Crystal  Space group  Method  Result  measured
Tl2ZrB2O6  P-3  r2SCAN+rVV10  D_calc 6.08 g/cm³; formation energy with respect to competing phases 12 meV per atom; E_coh 6.14 eV atom⁻¹  -
Ba3BiMnF5  P4/nmm  r2SCAN+U  D_calc 5.73 g/cm³; formation energy with respect to competing phases -19 meV per atom  -
AlCaGeH  R-3m  r2SCAN+rVV10  D_calc 3.14 g/cm³; formation energy with respect to competing phases 40 meV per atom; E_coh 3.61 eV atom⁻¹  -
Mn2Na14O9  P-3  DFT-r2SCAN  D_calc 2.72 g/cm³; formation energy with respect to competing phases 19 meV per atom; E_coh 3.36 eV atom⁻¹  -
Ca2C3  C2/m  DFT-r2SCAN  D_calc 2.65 g/cm³; formation energy with respect to competing phases -147 meV per atom; E_coh 5.68 eV atom⁻¹  -
B1 YSb  -  DFT-PBE  D_calc 5.86 g/cm³; formation energy with respect to competing phases -227 meV per atom; E_coh 4.62 eV atom⁻¹; total DOS at the Fermi energy 0.141 per eV per atom  density 5.97 g/cm³ (cubic), cohesive energy 911 kJ/mol (heats of formation)
Au3Cu  Pm-3m  DFT-r2SCAN  D_calc 16.85 g/cm³; formation energy with respect to competing phases 6 meV per atom; E_coh 3.56 eV atom⁻¹; total DOS at the Fermi energy 0.27 per eV per atom  -
CoTiF8  C2/m  r2SCAN+U  D_calc 3.51 g/cm³  -